Computed values

PBE0-D3(BJ)//ωB97X-D3(BJ) gives the gas-phase dissociative ionization e⁻ + LaCp2Br → LaCpBr + Cp⁺ + 2 e⁻ (remark: not checked against measurements) a 0 K thermochemical threshold energy of 12.53 eV.
ωB97M-V//ωB97X-D3(BJ) predicts that the gas-phase dissociative electron attachment e⁻ + CoCp(CO)(NMe3) → CoCp(CO)⁻ + NMe3 (remark: not checked against measurements; a ground state's spin is unsure; spin-contaminated) has a 0 K thermochemical threshold energy of -0.17 eV.
ωB97M-V//ωB97X-D3(BJ) predicts that the gas-phase ion-pair formation e⁻ + SbCl3(NMe3) → SbCl2(NMe3)⁺ + Cl⁻ + e⁻ (remark: not checked against measurements) has a 0 K thermochemical threshold energy of 5.91 eV.
ωB97M-V//ωB97X-D3(BJ) predicts that the gas-phase ion-pair formation e⁻ + MnCp(CO)2(CNMe) → MnCp(CO)(CNMe)⁻ + CO⁺ + e⁻ (CNMe: methyl isocyanide) (remark: not checked against measurements; the double hybrid and the other functionals disagree; spin-contaminated) has a 0 K thermochemical threshold energy of 15.07 eV.
PBE0-D3(BJ)//ωB97X-D3(BJ) gives the gas-phase dissociative ionization e⁻ + Ru(NMe2)2 → Ru(NMe2) + NMe2⁺ (rearranged) + 2 e⁻ (remark: not checked against measurements) a 0 K thermochemical threshold energy of 8.70 eV.
r2SCAN-D4//ωB97X-D3(BJ) predicts that the ionizing electron–Co(CF₃)(CO)₄ collision in the gas phase that yields the Co(CF₃)(CO)₃ cation, a neutral CO fragment and 2 free electrons (remark: not checked against measurements; the double hybrid and the other functionals disagree) has a 0 K thermochemical threshold energy of 9.97 eV.
CCSD(T)//ωB97X-D3(BJ) gives the gas-phase dissociative electron attachment e⁻ + AlCl(NMe2)2 → Al(NMe2)2 + Cl⁻ (remark: not checked against measurements) a 0 K thermochemical threshold energy of 1.72 eV.
CCSD(T)//ωB97X-D3(BJ) gives the gas-phase dissociative ionization e⁻ + TiF4(NH3) → TiF4⁺ + NH3 + 2 e⁻ (remark: not checked against measurements) a 0 K thermochemical threshold energy of 15.27 eV.
r2SCAN-D4//ωB97X-D3(BJ) gives the gas-phase dissociative ionization e⁻ + VEt3(OH) → VEt3⁺ (rearranged) + OH + 2 e⁻ (remark: not checked against measurements) a 0 K thermochemical threshold energy of 10.50 eV.
B2GP-PLYP-D3(BJ)//ωB97X-D3(BJ) gives the gas-phase ion-pair formation e⁻ + SeMePh → SeMe⁻ + Ph⁺ + e⁻ (remark: not checked against measurements) a 0 K thermochemical threshold energy of 9.69 eV.
r2SCAN-D4//ωB97X-D3(BJ) predicts that the gas-phase dissociative electron attachment e⁻ + Ti(C5Me5)H3 → Ti(C5Me5)H2⁻ + H (remark: not checked against measurements) has a 0 K thermochemical threshold energy of 1.76 eV.
PBE0-D3(BJ)//ωB97X-D3(BJ) predicts that the gas-phase dissociative ionization e⁻ + Cr(CO)5(SMe2) → Cr(CO)5⁺ + Me2S + 2 e⁻ (remark: not checked against measurements; the double hybrid and the other functionals disagree; a ground state's spin is unsure) has a 0 K thermochemical threshold energy of 9.45 eV.